Calculated properties

HSE06+D3 predicts that hexagonal WTe2 (P63/mmc, No. 194) has a ΔE_f of -0.13 eV/atom. Experiment gives WTe2 (Pmn21) a formation enthalpy of -38 kJ/mol (single crystal, 298.15 K, fluorine combustion calorimetry).